Computed values

r2SCAN run on V4MoAl (P4/mmm) finished: ε″ (interband, 3 eV) = 20, ε″ (interband, 5 eV) = 11
r2SCAN run on Co2Ni2Rh (C2/m) finished: electron occupation of the 3d subshell per cobalt atom = 7.7, cobalt 3d band centre (filled states only, Fermi level at zero) = -2.97 eV, electron occupation of the 3d subshell per nickel atom = 8.8, nickel 3d band centre (filled states only, Fermi level at zero) = -2.35 eV, electron occupation of the 4d subshell per rhodium atom = 8.4, rhodium 4d band centre (filled states only, Fermi level at zero) = -3.28 eV
r2SCAN run on Sc2O2S (Fddd) finished: calculated bandgap energy = 2.8 eV
r2SCAN+rVV10 run on LuBi3O4Cl4 (Amm2) finished: electron occupation of the 5d subshell per lutetium atom = 1.2, VBM-referenced center of mass of the occupied Lu 5d partial DOS = -2.77 eV, electron occupation of the 4f subshell per lutetium atom = 14, VBM-referenced center of mass of the occupied Lu 4f partial DOS = -2.69 eV, electron occupation of the 6s subshell per bismuth atom = 1.8, VBM-referenced center of mass of the occupied Bi 6s partial DOS = -8.10 eV
r2SCAN run on Ca3Mg3Zn8 (Immm) finished: ⟨q_Bader⟩(Ca) = 1.36 e, ⟨q_Bader⟩(Mg) = 1.06 e, ⟨q_Bader⟩(Zn) = -0.91 e
r2SCAN run on AgAuCd2 (Fm-3m) finished: volume-normalised absorption cross-section of a small spherical particle in water over 400–700 nm = 16 μm²/μm³, volume-normalised absorption cross-section of a small spherical particle in water over 700–1350 nm = 1.4 μm²/μm³
r2SCAN run on TaV4Ru5 (P4/mmm) finished: total spin mag. moment incl. SO coupling = 1.51 μB per formula unit
r2SCAN+SOC run on GeAs2O4 (P2_1/c) finished: valence-band spin splitting Δv = 0.00 meV, α (VB spin splitting) = 0.00 eV Å, CB spin splitting = 0.00 meV, spin-splitting coefficient α for conduction electrons = 0.00 eV Å
r2SCAN+rVV10 run on NiPdTe4 (P2/m) finished: ħω_p (intraband, unscreened) = 4.74 eV, unscreened plasma energy (minimum over polarisation directions) = 4.38 eV, first (lowest) plasmon energy = 18.15 eV, −Re(ε)/Im(ε) at a wavelength of 633 nm = 0.85, solar absorptance at zero transmittance = 29 %, light transmittance τv of a 10 nm layer = 23 %
r2SCAN run on MgPd2F8 (C2/m) finished: magnesium electric field gradient (Vzz) = -1.00 ×10²¹ V/m², EFG asymmetry parameter η at the Mg site = 0.49, abs(CQ) for Mg = 4.83 MHz, highest nuclear quadrupole resonance frequency of magnesium = 1.39 MHz
r2SCAN run on Y3Pd2Si3 (Cmcm) finished: incompressibility = 103 GPa
r2SCAN+SOC run on GeO (Pmn21) finished: valence-band spin splitting Δv = 3 meV, CB spin splitting = 26 meV
r2SCAN run on NiPtZn (Cm) finished: saturation magnetization = 0.19 T, DOS spin polarization at EF = -42 %
r2SCAN+U run on Sr2NiPdO5 (Cmc2_1) finished: volume = 13 Å³ per atom
HSE06 run on C13H12O5 (P2_1) finished: calculated bandgap energy = 4.6 eV
r2SCAN+rVV10 run on NiV2Se4 (P-3m1) finished: electron effective mass = 2.10 m_0
r2SCAN run on Zr3RhPt2In2Al (Amm2) finished: Zr 4d partial density of states at the Fermi level per eV per Zr atom = 0.51, Rh 4d partial density of states at the Fermi level per eV per Rh atom = 0.32, Pt 5d partial density of states at the Fermi level per eV per Pt atom = 0.15, In 5s partial density of states at the Fermi level per eV per In atom = 0.013, In 5p partial density of states at the Fermi level per eV per In atom = 0.31, Al 3p partial density of states at the Fermi level per eV per Al atom = 0.27
r2SCAN run on Ca3Pd6In2 (Im-3m) finished: abs(CQ) for Pd = 143 MHz, highest nuclear quadrupole resonance frequency of palladium = 38.2 MHz, indium electric field gradient (Vzz) = 17.6 ×10²¹ V/m², EFG asymmetry parameter η at the In site = 0.00, abs(CQ) for In = 329 MHz, highest nuclear quadrupole resonance frequency of indium = 54.8 MHz
r2SCAN run on Fe2CoAl (Pmmm) finished: calculated bandgap energy = 0.0 eV
r2SCAN run on D019 Ti3Ga (P63/mmc) finished: Ti–Ti nearest-neighbor distance = 2.77 angstrom, distance between the nearest titanium and gallium atoms = 2.81 angstrom
r2SCAN run on ScFeC2 (P4/nmm) finished: Drude plasma energy ħΩ_p = 2.97 eV, rms band velocity at the Fermi level = 3.57 ×10⁵ m/s, resistivity–mean free path product (ρλ) = 21.9 ×10⁻¹⁶ Ω m², minimum plasma energy ħω_p = 1.66 eV, maximum Drude plasma frequency = 3.44 eV, figure of merit ρλ along the optimal transport axis = 16.5 ×10⁻¹⁶ Ω m²
HSE06 run on K3CaPu2O9 (P-3m1) finished: calculated bandgap energy = 2.3 eV
r2SCAN run on MnCo3 (Pm-3m) finished: distance between the nearest manganese and cobalt atoms = 2.55 angstrom
r2SCAN run on La2Pd2Ga (Immm) finished: hyperbolic spectral bandwidth Δ(ħω) = 0.00 eV, interband ε2 averaged over 800–2500 nm = 34
r2SCAN run on Zn4Ga2Al3 (P3m1) finished: density ρ = 5.59 g/cm3
r2SCAN shifted to the HSE06 gap run on MgRhPuO6 (P-31c) finished: zero-frequency electronic refractive index = 2.76, ε_inf = 7.62, refractive index at a wavelength of 589 nm = 3.55, double refraction at long wavelengths = 0.608, birefringence Δn at 589 nm = 0.955, threshold energy for direct absorption of 1 per micrometer = 1.95 eV
r2SCAN shifted to the HSE06 gap run on Ca2PaP3 (C2/m) finished: refractive index at 589 nm normal to the ab plane = 4.04, RI at 589 nm (along a) = 4.62, real part of the refractive index for E ∥ b at 589 nm = 4.69
r2SCAN+rVV10 run on Rb2SrCuCl5 (Cmc2_1) finished: me* along a = 0.34 m_0, electron mass parallel to the c-axis = 0.50 m_0, me* along b = 0.59 m_0
r2SCAN+rVV10 run on Ti2PS10 (P2_12_12) finished: shear modulus of elasticity = 11.7 GPa, E = 28.5 GPa, Poisson's ratio = 0.22, density ρ = 2.39 g/cm3, bulk modulus under hydrostatic loading = 13.5 GPa, universal anisotropy index A^U = 2.2
r2SCAN run on In2Nb3Cl9 (C2/m) finished: electron occupation of the 5s subshell per indium atom = 1.9, VBM-referenced center of mass of the occupied In 5s partial DOS = -3.18 eV, electron occupation of the 5p subshell per indium atom = 0.7, electron occupation of the 4d subshell per niobium atom = 3.8, VBM-referenced center of mass of the occupied Nb 4d partial DOS = -3.18 eV, electron occupation of the 3p subshell per chlorine atom = 5.3
r2SCAN+rVV10 run on Y6CTe5 (C2/m) finished: R(450 nm) = 28 %, R(550 nm) = 21 %, R(633 nm) = 20 %, R(650 nm) = 21 %
r2SCAN run on Ag2InAsS4 (P1) finished: single-crystal elastic constant C24 = 3.4 GPa, single-crystal elastic constant C25 = 6.9 GPa, single-crystal elastic constant C26 = 3.6 GPa, single-crystal elastic constant C34 = -0.4 GPa, single-crystal elastic constant C35 = 5.6 GPa, single-crystal elastic constant C36 = 2.0 GPa